Simulation summary

DFT (PBE) predicts that orthorhombic As1 In4 P1 Sb2 in P222, orthorhombic (3 + 3 superlattice) has a formation energy of -0.1 eV per atom.
rev-vdW-DF2 gives a 2D sheet of cobalt ditelluride (CoTe2) a formation energy of -0.1 eV per atom.
DFT (PBE) gives monoclinic Ag2 In1 Sn1 in P2/c, monoclinic (4 + 4 superlattice) (remark: doubtful: it includes the strain energy of another functional's geometry) a formation energy of 0.1 eV per atom.
MS2 predicts that CsSnI2Br perovskite in P4/mmm, tetragonal has a formation energy of -1.2 eV per atom.
MACE-MPA-0 (machine-learned potential) predicts that tetragonal C2 N1 P1 Ta2 Zr2 in P4/mmm, tetragonal (2 + 2 superlattice) has a formation energy of -0.8 eV per atom.
DFT (PBE) predicts that tetragonal Ag1 Na1 Se1 in P4/nmm, tetragonal has a formation energy of -0.6 eV per atom.
DFT (PBE) gives monoclinic Ge1 Si1 Ti1 Zr1 in Pm, monoclinic a formation energy of -0.8 eV per atom.
MACE-MPA-0 (machine-learned potential) predicts that trigonal Cd1 Mg1 S4 Zn2 in P3m1, trigonal (1 + 1 superlattice) has a formation energy of -0.9 eV per atom.
DFT (PBEsol) predicts that orthorhombic Al1 As2 Ga2 In1 N2 in Pmm2, orthorhombic (2 + 2 superlattice) has a formation energy of -0.2 eV per atom.
SevenNet-0 (machine-learned potential) gives orthorhombic Br1 Cl1 F4 La4 Sb2 in Pmm2, orthorhombic (2 + 2 superlattice) a formation energy of -2.7 eV per atom.
DFT (PBEsol) predicts that trigonal N2 Nb1 Ti1 in P-3m1, trigonal has a formation energy of -1.6 eV per atom.
DFT (PBE) predicts that A-type gadolinium oxide has a formation energy of -3.4 eV per atom. Experiment gives Gd2O3 (phase not stated) a formation enthalpy of -1816 kJ/mol (from heat of combustion of Gd metal, per Gd atom).
DFT (PBE) gives trigonal Hg1 Mg2 Pt2 Si2 Tl1 in P3m1, trigonal (2 + 2 superlattice) a formation energy of -0.3 eV per atom.
PBE+D3(BJ) gives trigonal Pt1 S1 Se1 Sn1 Te2 in P3m1, trigonal (1 + 1 superlattice) a formation energy of -0.3 eV per atom.
DFT (PBEsol) gives Pd2SiGe in P21/c (2 + 2 superlattice) a formation energy of -0.6 eV per atom.
AM05 predicts that hexagonal Ag2 La1 in P6/mmm, hexagonal has a formation energy of -0.3 eV per atom.